Compound	Space group	System	Functional	Remark	Result
BiSb3Se4Te2	-	sheet	HSE06@PBE	-	calculated direct gap E_g,dir 1.550 eV
ZnSiN₂	R3m, #160	-	SevenNet-0 (machine-learned potential)	-	c44 62.82 GPa; Poisson's ratio (Hill) 0.310; longitudinal sound velocity v_l (polycrystalline) 7.751 km/s; polycrystalline shear wave velocity 4.071 km/s; θ_D from elastic constants 612.8 K
Al₂TiCo	P4/mmm, #123	-	PET-OMat-S (machine-learned potential)	-	c44 122.4 GPa; Poisson's ratio (Hill) 0.240; longitudinal sound velocity v_l (polycrystalline) 7.070 km/s; polycrystalline shear wave velocity 4.135 km/s; θ_D from elastic constants 568.1 K
InScN₂	P4/mmm, #123	-	PBEsol	-	shear modulus (VRH average) 119.3 GPa; Young's modulus (Voigt–Reuss–Hill average) 296.6 GPa; c11 377.5 GPa; c12 81.99 GPa; c13 126.3 GPa
AuLi₃O	Pm3̄m, #221	-	PBE	-	shear modulus (VRH average) 32.91 GPa; Young's modulus (Voigt–Reuss–Hill average) 81.48 GPa; c11 82.47 GPa; c12 36.44 GPa; c44 41.83 GPa
As₄S₃Se₃	-	ultrathin sheet	HSE06@PBE	doubtful	valence band maximum below the vacuum level 5.9 eV
Al₂ScLaO₆	Imm2, #44	+0.5% strain applied along the [001] axis	r2SCAN	-	volume 10 Å3/atom
TaSnS2Se2	-	sheet	PBE	-	density of states within about 0.2 eV of the Fermi energy 0.413 states/eV per atom